Computed values

At the DD-PBE0 on HSE06 geometries level, Sr incorporated on the Hf sublattice neighboring F incorporated on the O sublattice in ferroelectric orthorhombic HfO2 (charge 0, spin 1/2, on the O site with 3 Hf at a mean 2.10 Å, about C1 symmetry, nucleus: O with 1 O at 2.07 Å and 4 Hf at 2.17 to 2.33 Å, 2.07 Å from the atom with the most spin) (remark: this charge is never the stable one; the electron may be partly the host's own) shows a ¹⁷O Fermi contact term of -73.6 MHz, an anisotropic part b of the ¹⁷O hyperfine interaction (A∥ = a_iso + 2b) of -59.3 MHz, a ¹⁷O quadrupole coupling constant of -5.52 MHz and a site spin magnetisation (Voronoi-cell integration) of 0.359 electrons.